DFT (PBEsol) gives B3 Ga1 In1 N5 [Cm] an energy of formation of -0.5 eV/atom.